- 4H-carborundum, F interstitial defect neighboring a substitutional B impurity at the Si site, 4H polytype, charge -1, spin 1/2, on the quasi-cubic site of Si, about C1 symmetry, nucleus: C with 3 Si at 1.80 to 1.83 Å and 1 F at 1.90 Å, with the most spin: DD-PBE0 on HSE06 geometries (remark: this charge is never the stable one) isotropic HFCC for ¹³C 64.6 MHz, dipolar ¹³C hyperfine coupling constant T (A∥ = a_iso + 2T) 56.4 MHz, net unpaired spin inside the atomic Voronoi polyhedron 0.582 electrons
- diamond (carbon), C self-interstitial neighboring a substitutional As dopant, charge 0, spin 1/2, about Cs symmetry, nucleus: C with 4 C at 1.45 to 1.58 Å, 2.22 Å from the atom with the most spin, mean of 2 alike: PBEsol on HSE06 geometries (remark: its atoms moved far from the named sites) isotropic HFCC for ¹³C 66.1 MHz, dipolar ¹³C hyperfine coupling constant T (A∥ = a_iso + 2T) 5.31 MHz, net unpaired spin inside the atomic Voronoi polyhedron 0.041 electrons